Within transition-state theory on rev-vdW-DF2//r2SCAN+rVV10, the reaction Mo(MeCp)(CO)2(NO) → Mo(MeCp)(CO)(NO)* + CO (Mo(MeCp)(CO)2(NO) = dicarbonyl(methylcyclopentadienyl)(nitrosyl)molybdenum) on amorphous Si3N4 with 4.3 NH2 and 4.3 NH per nm² (1.16 nm² cell, gas at 10 Pa) (remark: this method missed its lab check on sticking probabilities; its edge-sharing tetrahedra may be unusually reactive; one patch of a glass that a learned potential made; the slab has a lower form) is found to have an activation energy for reaction out of the adsorbed state from the Arrhenius equation at 250 °C of 1.27 eV, a log10[k(250 °C)/s⁻¹] for the adsorbed precursor state reacting of 0.3, a base-10 logarithm of the reverse rate coefficient in s⁻¹ at 250 °C of 7.4 and a log10 of the reaction probability at 250 °C of -11.5.

The reaction O-H* + InMe3 → O-InMe2* + CH4 (InMe3 = trimethylindium) at a full inhibitor layer of (dimethylamino)trimethylsilane (bound by SiMe3(NMe2) + H* → SiC3H9* + C2H7N; 2.8 per nm²) on a-SiO2 slab with 4.1 surface OH per nm² (10 Pa gas pressure, 1.45 nm² cell) was studied in transition-state theory on HSE06-D3(BJ)//r2SCAN+rVV10 (remark: not checked against measurements; one patch of a glass that a learned potential made; the slab has a lower form; with estimated vibrations), where its activation energy for reaction out of the adsorbed state from the Arrhenius equation at 250 °C equals 1.34 eV, its log10[k(250 °C)/s⁻¹] for the adsorbed precursor state reacting equals -3.4, its base-10 logarithm of the reverse rate coefficient in s⁻¹ at 250 °C equals -4.5 and its log10 of the reaction probability at 250 °C equals -15.0.

The reaction Ru(EtCp)2 → C14H17Ru* + H* (by C-H scission; Ru(EtCp)2 = bis(ethylcyclopentadienyl)ruthenium) at a full inhibitor layer of ethanol (bound by EtOH → C2H5O* + ½ H2; 6.7 per nm²) on clean W(110) (10 Pa gas pressure, 1.48 nm² cell) was studied in transition-state theory on optB88-vdW//r2SCAN+rVV10 (remark: not checked against measurements; an unconfirmed saddle; with estimated vibrations), where its activation energy for reaction out of the adsorbed state from the Arrhenius equation at 250 °C equals 2.00 eV, its log10[k(250 °C)/s⁻¹] for the adsorbed precursor state reacting equals -6.6, its base-10 logarithm of the reverse rate coefficient in s⁻¹ at 250 °C equals 9.8 and its log10 of the reaction probability at 250 °C equals -18.0.

The reaction C4H4N* + H2O → pyrrole + OH* at a full inhibitor layer of pyrrole (bound by pyrrole → C4H4N* + ½ H2; 4.0 per nm²) on clean Cu(111) (10 Pa gas pressure, 1.48 nm² cell) was studied in transition-state theory on rev-vdW-DF2//r2SCAN+rVV10 (remark: r2SCAN+rVV10 missed its lab check on layers' densities and losses; includes a rearrangement of the surface), where its activation energy for reaction out of the adsorbed state from the Arrhenius equation at 250 °C equals 0.13 eV and its log10[k(250 °C)/s⁻¹] for the adsorbed precursor state reacting equals 11.9.

Within transition-state theory on r2SCAN+rVV10, the reaction O-H* + HfI4 → O-HfI3* + HI on amorphous TiO2 with 4.1 OH per nm² (1.46 nm² cell, gas at 10 Pa) (remark: this method missed its lab check on sticking probabilities; one patch of a glass that a learned potential made) is found to have an activation energy for reaction out of the adsorbed state from the Arrhenius equation at 250 °C of 0.50 eV, a log10 of the attempt frequency for reaction from the adsorbed state in s⁻¹ at 250 °C of 12.9, a log10[k(250 °C)/s⁻¹] for the adsorbed precursor state reacting of 8.0, a base-10 logarithm of the reverse rate coefficient in s⁻¹ at 250 °C of 11.0 and a log10 of the reaction probability at 250 °C of 0.0.

The reaction Ru(tmm)(CO)3 → Ru(tmm)(CO)2* + CO (Ru(tmm)(CO)3 = tricarbonyl(trimethylenemethane)ruthenium) at a full inhibitor layer of bis(dimethylamino)dimethylsilane (bound by SiMe2(NMe2)2 + H* → SiC4H12N* + C2H7N; 1.7 per nm²) on amorphous HfO2 with 6.7 OH per nm² (1.19 nm² cell, gas at 10 Pa) was studied in transition-state theory on rev-vdW-DF2//r2SCAN+rVV10 (remark: not checked against measurements; one patch of a glass that a learned potential made; with estimated vibrations), where its activation energy for reaction out of the adsorbed state from the Arrhenius equation at 250 °C equals 2.09 eV, its log10[k(250 °C)/s⁻¹] for the adsorbed precursor state reacting equals -7.0, its base-10 logarithm of the reverse rate coefficient in s⁻¹ at 250 °C equals 12.0 and its log10 of the reaction probability at 250 °C equals -21.9.

The reaction phenol → OPh* + H* (by O-H scission) on bare Ru(0001) (1.01 nm² cell, gas at 10 Pa) was studied in transition-state theory on optB88-vdW//r2SCAN+rVV10 (remark: r2SCAN+rVV10 missed its lab check on sticking probabilities), where its activation energy for reaction out of the adsorbed state from the Arrhenius equation at 250 °C equals 0.23 eV, its log10[k(250 °C)/s⁻¹] for the adsorbed precursor state reacting equals 10.6, its base-10 logarithm of the reverse rate coefficient in s⁻¹ at 250 °C equals 2.7 and its log10 of the reaction probability at 250 °C equals 0.0.

The reaction [C2H3O2]* + Mo(CO)6 → [C2H3O2]Mo(CO)5* + CO at a full inhibitor layer of acetic acid (bound by AcOH + OH* → C2H3O2* + H2O; 5.4 per nm²), less one molecule per cell, on a-Al2O3 slab with 7.2 surface OH per nm² (10 Pa gas pressure, 1.11 nm² cell) was studied in transition-state theory on HSE06-D3(BJ)//r2SCAN+rVV10 (remark: not checked against measurements; one patch of a glass that a learned potential made; the reference layer relaxed to a lower form; the slab has a lower form; with estimated vibrations), where its activation energy for reaction out of the adsorbed state from the Arrhenius equation at 250 °C equals 1.30 eV, its log10[k(250 °C)/s⁻¹] for the adsorbed precursor state reacting equals -0.3, its base-10 logarithm of the reverse rate coefficient in s⁻¹ at 250 °C equals 8.0 and its log10 of the reaction probability at 250 °C equals -10.6.

Within transition-state theory on optB88-vdW//r2SCAN+rVV10, the reaction O-H* + Mo(NMe2)4 → O-Mo(NMe2)3* + HNMe2 (Mo(NMe2)4 = tetrakis(dimethylamido)molybdenum) on native oxide of Co metal (wurtzite CoO(0001) model, 5.7 bridging OH groups per nm²) (10 Pa gas pressure, 1.40 nm² cell) (remark: r2SCAN+rVV10 missed its lab check on sticking probabilities; a spin crossing wasn't calculated; an electron probably moves on adsorption; includes a rearrangement of the surface; its electronic state is in doubt; this method nearly closes the oxide's gap) is found to have an activation energy for reaction out of the adsorbed state from the Arrhenius equation at 250 °C of 0.87 eV and a log10[k(250 °C)/s⁻¹] for the adsorbed precursor state reacting of 4.2.

The reaction HfCl4 → HfCl3* + Cl* on clean Mo(110) (10 Pa gas pressure, 1.12 nm² cell) was studied in transition-state theory on rev-vdW-DF2//r2SCAN+rVV10 (remark: this method missed its lab check on sticking probabilities; an unconfirmed saddle; with estimated vibrations), where its activation energy for reaction out of the adsorbed state from the Arrhenius equation at 250 °C equals 0.08 eV, its log10[k(250 °C)/s⁻¹] for the adsorbed precursor state reacting equals 12.3 and its log10 of the forward turnover frequency in s⁻¹ at 250 °C, neglecting the reverse reaction equals 4.1.

Within transition-state theory on optB88-vdW//r2SCAN+rVV10, the reaction AlHMe2 → C2H6Al* + H* (by C-H scission, on the surface's metal atoms; AlHMe2 = hydridodimethylaluminium) on clean TiN(100) surface (10 Pa gas pressure, 1.16 nm² cell) (remark: r2SCAN+rVV10 missed its lab check on sticking probabilities) is found to have an activation energy for reaction out of the adsorbed state from the Arrhenius equation at 250 °C of 1.70 eV, a log10[k(250 °C)/s⁻¹] for the adsorbed precursor state reacting of -3.9, a base-10 logarithm of the reverse rate coefficient in s⁻¹ at 250 °C of 6.5 and a log10 of the reaction probability at 250 °C of -1.9.